First-principles data

crystal	symmetry	system	method	result	experiment
NaTaO3 (sodium tantalate)	R-3, rhombohedral	-	DFT (r2SCAN)	mass per unit volume 6.53 g/cm³; ΔE vs. competing phases 28 meV atom⁻¹; atomization energy per atom 6.38 eV/atom	NaTaO3 (Pnma): density 7.127 g/cm³ (single crystal)
AlCdLu	P-6m2, hexagonal	-	DFT (r2SCAN)	mass per unit volume 8.06 g/cm³; atomization energy per atom 3.38 eV/atom; electronic DOS g(EF) 0.28 per eV per atom	-
SrMoO3 (strontium molybdate(IV))	Pm-3m, cubic	-	DFT (PBE)	mass per unit volume 6.03 g/cm³; ΔE vs. competing phases 42 meV atom⁻¹; atomization energy per atom 5.84 eV/atom; electronic DOS g(EF) 0.37 per eV per atom	SrMoO3 (cubic perovskite, Pm-3m): density 6.127 g/cm³ (theoretical density)
CaRh4As3	P4/mmm	-	DFT (r2SCAN)	mass per unit volume 8.32 g/cm³; atomization energy per atom 4.80 eV/atom; electronic DOS g(EF) 0.40 per eV per atom	-
NbCl (niobium monochloride)	P63/m, hexagonal	-	r2SCAN+rVV10	mass per unit volume 4.68 g/cm³; ΔE vs. competing phases 294 meV atom⁻¹; atomization energy per atom 4.89 eV/atom; electronic DOS g(EF) 0.22 per eV per atom	-
Sn2Hg2Ba	P63/mmc, hexagonal	-	DFT (r2SCAN)	mass per unit volume 7.89 g/cm³; ΔE vs. competing phases 73 meV atom⁻¹; atomization energy per atom 2.29 eV/atom; electronic DOS g(EF) 0.37 per eV per atom	-
BeLiP	P4/nmm, tetragonal	-	DFT (r2SCAN)	mass per unit volume 1.99 g/cm³; ΔE vs. competing phases -127 meV atom⁻¹; atomization energy per atom 3.59 eV/atom	density 1.98 g/cm³ (anti-PbFCl type)
Pt3LuO4	Pm-3n, cubic	ISPIN = 1	DFT (r2SCAN)	mass per unit volume 13.71 g/cm³; atomization energy per atom 5.28 eV/atom; electronic DOS g(EF) 0.399 per eV per atom	-
Zr3Rh2PtSn3	Imm2	-	DFT (r2SCAN)	mass per unit volume 8.91 g/cm³; ΔE vs. competing phases 36 meV atom⁻¹; atomization energy per atom 5.73 eV/atom; electronic DOS g(EF) 1.28 per eV per atom	-
AlKGe3O8	P42/m, tetragonal	-	r2SCAN+rVV10	mass per unit volume 5.10 g/cm³; ΔE vs. competing phases -31 meV atom⁻¹; atomization energy per atom 5.31 eV/atom	AlKGe3O8 (paracelsian type, Pnma): density 3.34 g/cm³
BeGd2O4	Cmc21, orthorhombic	-	DFT (r2SCAN)	mass per unit volume 7.41 g/cm³; ΔE vs. competing phases 132 meV atom⁻¹; atomization energy per atom 6.69 eV/atom	-
AlCuLi2P2	P-4m2, tetragonal	-	r2SCAN+rVV10	mass per unit volume 3.02 g/cm³; ΔE vs. competing phases 51 meV atom⁻¹; atomization energy per atom 3.65 eV/atom	-
BeNi4W	C2/m, monoclinic	-	DFT (r2SCAN)	mass per unit volume 10.79 g/cm³; ΔE vs. competing phases 138 meV atom⁻¹; atomization energy per atom 5.12 eV/atom; electronic DOS g(EF) 0.47 per eV per atom	-
Li3Si	Cm, monoclinic	-	DFT (PBE)	mass per unit volume 1.27 g/cm³; ΔE vs. competing phases 52 meV atom⁻¹; atomization energy per atom 2.56 eV/atom; electronic DOS g(EF) 0.32 per eV per atom	-
InTeI	P21/c, monoclinic	-	r2SCAN+rVV10	mass per unit volume 5.24 g/cm³; ΔE vs. competing phases -27 meV atom⁻¹; atomization energy per atom 2.73 eV/atom	density 5.07 g/cm³ (monoclinic, experimental density, not X-ray)
Mo2GdBaN5	P4/mmm, tetragonal	-	DFT (r2SCAN)	mass per unit volume 7.66 g/cm³; atomization energy per atom 5.55 eV/atom; electronic DOS g(EF) 0.33 per eV per atom	-
TmNdS3	P21/m, monoclinic	-	r2SCAN+rVV10	mass per unit volume 6.06 g/cm³; ΔE vs. competing phases -3 meV atom⁻¹	-
Fe3Na2O6	C2/m, monoclinic	-	r2SCAN+U+rVV10	mass per unit volume 4.12 g/cm³; ΔE vs. competing phases 55 meV atom⁻¹	-
Ir2Lu4Tm3S2	Imm2, orthorhombic	-	DFT (PBE)	mass per unit volume 11.01 g/cm³; ΔE vs. competing phases 41 meV atom⁻¹; electronic DOS g(EF) 0.49 per eV per atom	-
CoPb2CsO6	P-31m, trigonal	-	r2SCAN+rVV10	mass per unit volume 6.18 g/cm³; ΔE vs. competing phases 35 meV atom⁻¹; atomization energy per atom 4.16 eV/atom	-
SnCuZr	F-43m, cubic	-	DFT (PBE)	mass per unit volume 7.48 g/cm³; atomization energy per atom 4.60 eV/atom; electronic DOS g(EF) 0.56 per eV per atom	-
Tl2OsFeSc4	P4/mmm, tetragonal	-	DFT (r2SCAN)	mass per unit volume 8.80 g/cm³; ΔE vs. competing phases 56 meV atom⁻¹; atomization energy per atom 4.47 eV/atom; electronic DOS g(EF) 0.50 per eV per atom	-
BiLiTe2	P3m1, trigonal	-	rev-vdW-DF2	mass per unit volume 6.04 g/cm³; ΔE vs. competing phases 28 meV atom⁻¹	-
Ni3Rb2Se4	Fmmm, orthorhombic	-	r2SCAN+rVV10	mass per unit volume 5.10 g/cm³; ΔE vs. competing phases -47 meV atom⁻¹; atomization energy per atom 3.77 eV/atom	-